Within r²SCAN + harmonic transition-state theory, migration of the Br interstitial in TaN (space group P-62m, No. 189) (parallel to [001], the direction of highest diffusivity, in Br2 gas at 1 bar, treated as a dilute solid solution with no compound phases, at equilibrium Br replaces one N and pushes it off its site) (remark: not checked against measurements; the small cell strains the interstitial, raising its energy; the small cell strains the saddle, raising its energy; one saddle of the network is mostly a move of host atoms, with an assumed prefactor; a lower path may have been missed) is found to have a log10 of the permeability in atoms/(m s) (100 °C) of -155.8, a log10 of the permeability in atoms/(m s) (400 °C) of -78.6 and a log10 of the permeability in atoms/(m s) (800 °C) of -42.8.
an Ir atom inserted into amorphous GeS2 (q = +1, midgap Fermi level, mean over the most stable site in each supercell) was studied in PBEsol on r²SCAN geometries (remark: not checked against measurements; a learned potential made the glass; the guest binds to a flaw of the glass in some cells; the glass settled further in some cells), where its solution energy (against bulk Ir) equals 0.23 eV and its solution energy (against a free Ir atom) equals -8.14 eV.
the P21/c monoclinic phase of HfO2 with Mg dopants on 6.25% of cation sites and Nb co-dopants on 12.5% (σ = 0, single SQS configuration, Hf26Nb4Mg2O64) was studied in HSE06, where its mean static permittivity (at fixed strain) equals 18.6, its lowest principal static permittivity (at fixed strain) equals 15.5, its middle principal static permittivity (at fixed strain) equals 19.2 and its highest principal static permittivity (at fixed strain) equals 21.1.
Within binary-encounter-Bethe (BEB) theory on G0W0 levels//ωB97X-D3(BJ), gaseous Mg(OiPr)2 (name: diisopropoxomagnesium) (remark: not checked against measurements) is found to have an electron energy at the peak of the ionization cross section of 74 eV.
the reaction SiClCH3* → CH3* + SiCl* on Si/Ti-terminated Ti5Si3(0001) was studied in r²SCAN+rVV10//rev-vdW-DF2 (remark: the same calculation in rev-vdW-DF2 missed its lab check; run without spin, with rev-vdW-DF2's change with spin added; the program warned about an electronic state), where its activation barrier from the adsorbed reactant equals 1.46 eV.
H diffusion along the Σ13 (320)[001] symmetric tilt grain boundary in fcc Cu was studied in r²SCAN (remark: this method missed its lab check), where its migration barrier of the interstitial H (along [001]) equals 0.22 eV and its migration barrier of the interstitial H (along [2-30]) equals 0.62 eV.
the reaction Al(iPr-amd)I2* → Al(iPr-amd)I* + I* on Al/Cu-terminated θ-CuAl2(101) (iPr-amd: N,N'-diisopropylacetamidinate) was studied in harmonic transition-state theory on optB88-vdW//rev-vdW-DF2 (remark: the same calculation in rev-vdW-DF2 missed its lab check on barriers), where its log10 of the forward rate constant in s⁻¹ (200 °C) equals 11.9, its log10 of the forward rate constant in s⁻¹ (300 °C) equals 12.0, its log10 of the forward rate constant in s⁻¹ (400 °C) equals 12.1, its log10 of the backward rate constant in s⁻¹ (300 °C, per site at unit coverages) equals 7.6 and its log10 of the reaction probability per collision from the gas (300 °C) equals 0.0.
Within RPBE on r²SCAN geometries, Zn at an interstitial site in Nb (space group Im-3m, No. 229) (remark: not checked against measurements) is found to have a solution energy (against bulk Zn) of 3.02 eV.
CH2OH* → CHOH* + H* on Al/Cu-terminated η2-CuAl(001) (axes b < c < a) was studied in rev-vdW-DF2 (remark: this method missed its lab check), where its activation barrier from the adsorbed reactant equals 1.74 eV.
Ga on Al's site next to Hf on Al's site in θ-Al2O3 (space group C2/m) (charge 0, spin 1/2, on the Al site with 4 O at a mean 1.77 Å and the Al site with 6 O at a mean 1.93 Å, about C1 symmetry, nucleus: Hf with 6 O at 2.02 to 2.25 Å, part of the defect and with the most spin) was studied in HSE06 (remark: hardly checked against measurements for such a metal; this charge is never the stable one; the orbital term is left out, and may be large; the isotropic part lacks core polarization), where its principal ¹⁷⁷Hf hyperfine value (smallest in size) equals 197 MHz, its principal ¹⁷⁷Hf hyperfine value (middle in size) equals 213 MHz and its principal ¹⁷⁷Hf hyperfine value (largest in size) equals 233 MHz.
The etch step (*N)2(*NH)Si(CH3) + HCl(g) → (*N)2(*NH)SiCl + CH4(g) (HCl replacing CH3) on β-Si3N4(0001) with NH2 and NH coverages of 6.0 and 6.0 nm⁻² (A_cell = 1.50 nm²) was studied in transition-state theory on HSE06-D3(BJ)//r²SCAN+rVV10 with a ωB97M-V cluster correction (remark: r2SCAN+rVV10 missed its lab check on barriers; a higher saddle may lie on the way; the saddle may be that of another motion; this method's largest rise lies between other states), where its log10 of the rate of crossing the barrier in s⁻¹ (from the gas at 1 Torr, per free site, 250 °C) equals -7.2 and its log10 of the rate of crossing the barrier in s⁻¹ (from the gas at 1 Torr, per free site, 600 °C) equals -2.7.
Within r²SCAN with HSE06 band edges, a B-on-O substitution in B-Nb2O5 (Wyckoff position 8f, coordinated by 2 Nb at 1.94 Å on average, all Δμ = 0) (remark: a lower state may be missing; an unsure finite-size correction; not checked against measurements) is found to have a formation energy with Fermi level in mid gap of -2.46 eV and a most stable charge with Fermi level in mid gap of 5 e.
complex of one oxygen vacancy and 2 hydrogen atoms near the a-ZrO2/a-SiO2 interface (1.2 Å into the a-ZrO2 from interface 1) was studied in TASK (remark: one site in one model; a metastable level in HSE06; the same calculation in HSE06 missed its lab check), where its transition level above valence band of amorphous ZrO2 (+2/+1) equals 3.85 eV and its transition level above valence band of amorphous ZrO2 (+1/0) equals 1.93 eV.
An O atom (bonded to 1 In, 1 Ga and 2 Zn; 2.75 Å from the defect) at an O vacancy (charge +2; the missing O was bonded to 2 In and 1 Zn; nearest metals In at 2.3 Å, In at 2.5 Å, Zn at 2.8 Å, Ga at 2.9 Å and Ga at 3.0 Å) in non-crystalline In–Ga–Zn oxide with [In]:[Ga]:[Zn] = 2:1:3 was studied in r²SCAN (remark: such values missed their lab check; a learned potential made the glass), where its quadrupole coupling C_Q of ¹⁷O equals -4.33 MHz and its field-gradient asymmetry η equals 0.85.
A Cd-on-Ga substitution next to H at an interstitial site in GaP (charge -1, spin 1/2, about C3v symmetry, nucleus: H with 1 P at 1.51 Å, part of the defect and with the most spin) was studied in PBEsol on HSE06 geometries (remark: this charge is never the stable one), where its isotropic ¹H hyperfine coupling a equals 237 MHz, its axial ¹H hyperfine coupling b (A∥ = a + 2b) equals 1.26 MHz and its net spin on the atom (in its Voronoi cell) equals 0.147 electrons.
the reaction Al(N(CH3)2)3* → Al(N(CH3)2)2* + N(CH3)2* on Al/Sc-terminated Al3Sc(111) precovered with 2.0 (MeCp) per nm² (slab cell with a surface area of 2.03 nm²) was studied in harmonic transition-state theory on RPBE//rev-vdW-DF2 (remark: the surface itself rearranges; may be too fast, as any rise to the separated fragments isn't counted; the reactant is unbound in this method, so this means little), where its log10 of the forward rate constant in s⁻¹ (200 °C) equals 8.1, its log10 of the forward rate constant in s⁻¹ (300 °C) equals 9.0 and its log10 of the forward rate constant in s⁻¹ (400 °C) equals 9.5.